PBEsol predicts that a neutral Cr vacancy in tetragonal CrMoV2 (space group #123) (32-atom simulation cell) has a density of states within about 0.4 eV of the Fermi level of 0.945 states/eV per atom.
HSEsol predicts that trigonal Ti2HfTe6 (space group #162) has a density of states within about 0.4 eV of the Fermi level of 0.299 states/eV per atom.
MS-B86bl predicts that trigonal Al5InP4Sb2 (space group #156) has a density of states within about 0.4 eV of the Fermi level of 0.093 states/eV per atom.
r²SCAN gives Sc at the Ru position in CsCl-type AlRu (1-in-16 replacement) a density of states within about 0.4 eV of the Fermi level of 0.715 states/eV per atom.
LDA predicts that Si at the Ti position (12-fold site) in tetragonal Ti5Se4 (space group #87) (1-in-15 replacement) has a density of states within about 0.4 eV of the Fermi level of 0.736 states/eV per atom.
HSE06 gives a neutral Pb-on-Pd antisite in cubic PdPbCs2Cl6 (space group #225) (40-atom simulation cell) a density of states within about 0.4 eV of the Fermi level of 0.226 states/eV per atom.
rev-vdW-DF2 predicts that a neutral Ba vacancy (12-fold site) in Ba6RhSb2 (space group P31m) (27-atom cell) has a density of states within about 0.4 eV of the Fermi level of 0.690 states/eV per atom.
LDA gives Si at the Ge position in tetragonal Mg3Ge2 (space group #96) (1-in-16 replacement) a density of states within about 0.4 eV of the Fermi level of 0.300 states/eV per atom.
r2SCAN-L gives trigonal In4N3P (space group #156) a density of states within about 0.4 eV of the Fermi level of 0.079 states/eV per atom.
optB88-vdW predicts that tetragonal Ga3Mg (space group #139) has a density of states within about 0.4 eV of the Fermi level of 0.344 states/eV per atom.
optPBE-vdW predicts that a neutral In-on-Au antisite in AuCu2In (space group I-4m2) (36-atom cell) has a density of states within about 0.4 eV of the Fermi level of 0.260 states/eV per atom.
HSE06 gives Li at the Zn position (next to 2 Sc, 2 Y and 10 Zn) in tetragonal Zn6ScY (space group #123) (1-in-24 replacement) a density of states within about 0.4 eV of the Fermi level of 0.247 states/eV per atom.